Calculated properties

formula, symmetry, case, theory, remark, result
rhombohedral Zn₅S₂SeTe₂, #160, "neutral Te monovacancy (site 2 of 2), 40-site supercell, all Δμ = 0 relative to the elemental phases", MS-PBEl, doubtful: it includes the strain energy of another functional's geometry, defect formation energy 2.70 eV
rhombohedral Sc₂MnTiO₆, #146, -, PBEsol+DMFT, -, long-time d-shell moment in the paramagnet (maximum over sites) 4.787 μB; maximum equal-time d-shell moment 4.809 μB
hexagonal Ti₅NiSb₃, #193, -, PBEsol, -, DOS near EF (about ±0.4 eV) 0.791 states/eV per atom
tetragonal WIr₅Al₄, #123, -, MACE-MPA-0 (machine-learned potential), -, enthalpy of formation -0.80 eV atom⁻¹
monoclinic Ge₂N₂O, #8, "Cd-for-Ge substitution, substitution level 1/12", PBEsol, -, substitution energy 5.56 eV
tetragonal La₂AuSb₄, #115, -, MS0, -, DOS near EF (about ±0.4 eV) 0.424 states/eV per atom
Si8CGe7, Pm, "Sn substituting for Si (site 3 of 8), 1 in 16", HSE06, -, DOS near EF (about ±0.4 eV) 0.046 states/eV per atom
orthorhombic TiRuSi, #62, "neutral antisite Ti on the Si sublattice, 24-site supercell, all Δμ = 0 relative to the elemental phases", PBEsol, -, defect formation energy 2.13 eV